{"compound": "NiPdSi2", "space_group": "#31", "system": "uniaxial [001] strain of +3%", "method": "r2SCAN meta-GGA", "density of states within about 0.2 eV of the Fermi level [states/eV per atom]": 0.259}
{"compound": "L21 InAu2Lu", "system": "+3% equibiaxial strain in (001)", "method": "MS2", "theoretical band gap [eV]": 0.00}